Simulation summary

Formula	Space group	System	Theory	Remark	Electron effective mass m* [m_0]
Ag1 Au2 La3 O6	No. 12	-	PBEsol	doubtful	0.53
O9 Pb3 Ti2 Zr1	No. 123	-	PBE	-	0.77
Hf2 S3 Se5 Zr2	No. 156	+3% biaxial strain in the (0001) plane	r2SCAN	-	0.60
KYCdN2	P-4m2	-	AM05	doubtful: the gap is so narrow that the bands may be inverted	0.25